Calculated properties

Within r2SCAN+D4, monoclinic Cs2Ag2ThS4 in C2/m, No. 12 (remark: doubtful: it includes the strain energy of another functional's geometry) is found to have an enthalpy of formation of -1.4 eV per atom.